{"formula": "Cu3NbSe2S2", "sg": "Cmm2, #35", "case": "600 K", "xc": "DFT (r2SCAN)", "phonon frequency below which 50% of the heat is carried [cm⁻¹]": 41, "phonon frequency below which 90% of the heat is carried [cm⁻¹]": 65}